Computed values

Cs2YbCl4 (I4/mmm), +0.75% equibiaxial strain in (001) by SevenNet-0+D3(BJ) (machine-learned potential) (remark: without LO-TO splitting) -> maximum zone-center phonon frequency (no LO-TO splitting) 229 cm-1